According to DFT-PBEsol, a (100)-oriented MgLa2Y surface (I-4m2) (4.9 Å film) has a density of states within about 0.2 eV of the Fermi level of 1.718 states/eV per atom.